Calculated properties

Ni-substituting Co at the [001] symmetric tilt Σ5 (310) grain boundary in CsCl-type NiAl, solute coverage of one atom per 0.78 nm² by GGA-PBEsol (remark: not checked against measurements) -> min E_seg vs. substitutional solute in bulk NiAl (E_seg < 0: segregation favored) 0.02 eV
P substituting for Ni at the coincidence interface of NiAl(110) with bcc Ta(110), one solute atom per 0.70 nm², matched at 2:3 surface cells, rotated by 0°, Ta strained by 0.1% and 0.1% by GGA-PBEsol (remark: not checked against measurements; an idealized interface, with no sites tried inside the Ta; the solute relaxes over 1 Å off that site) -> min E_seg vs. substitutional solute in bulk NiAl (E_seg < 0: segregation favored) -2.18 eV
P substituting for Ni at the coincidence interface of NiAl(110) with Ta-terminated WC-type TaN(0001), one solute atom per 1.51 nm², matched at 13:20 surface cells, rotated by 16.1°, TaN strained by 1.5% and -0.6% by r²SCAN (remark: not checked against measurements; an idealized interface, with no sites tried inside the TaN) -> min E_seg vs. substitutional solute in bulk NiAl (E_seg < 0: segregation favored) -2.04 eV
S substituting for Ni at the metastable form of the coincidence interface of NiAl(110) with N-terminated wurtzite AlN(000-1), solute occupying an Ni site 1.5 Å from the interface plane, one per 0.93 nm², surface cells matched 8:11, rotated by 12.4°, AlN strained 3.7% and -2.7% by r²SCAN (remark: not checked against measurements; an idealized interface, with no sites tried inside the AlN; the clean interface may be only metastable; the solute has traded sites with a host atom; the solute relaxes over 1 Å off that site) -> solute binding energy relative to a substitutional site in bulk NiAl, negative if bound -3.23 eV
Cu substituting for Ni at the coincidence interface of NiAl(110) with O-terminated α-quartz SiO2(0001), one solute atom per 1.74 nm², matched at 15:8 surface cells, rotated by 30°, SiO2 strained by 2.9% and 0.8% by r²SCAN (remark: not checked against measurements; an idealized interface, with no sites tried inside the SiO2; the partner has distorted) -> min E_seg vs. substitutional solute in bulk NiAl (E_seg < 0: segregation favored) -1.00 eV
Ni on the Al site at the coincidence interface between NiAl(110) and Si-terminated 3C-SiC(111), substituting on the most compressed Al site, one antisite atom per 1.16 nm², matched at 10:14 surface cells, rotated by 10.9°, SiC strained by 1.4% and -0.6% by r²SCAN (remark: not checked against measurements; an idealized interface, with no sites tried inside the SiC) -> solute binding energy relative to a substitutional site in bulk NiAl, negative if bound 0.03 eV
Ni_Al substitutional defect at the NiAl(110)/Ru(0001) coincidence-lattice interface, substituting on the most open Al site, one antisite atom per 0.93 nm², matched at 8:15 surface cells, rotated by 30°, Ru strained by -0.2% and -2.2% by r²SCAN (remark: not checked against measurements; an idealized interface, with no sites tried inside the Ru) -> solute binding energy relative to a substitutional site in bulk NiAl, negative if bound 0.16 eV